Q: What does r2SCAN+rVV10 give for Ni substituting for Pd (4-fold site) in Y2Pd3RhGe4 in C222 (1 in 9) (remark: doubtful: it includes the strain energy of another functional's geometry)?
A: The substitutional energy is 0.39 eV.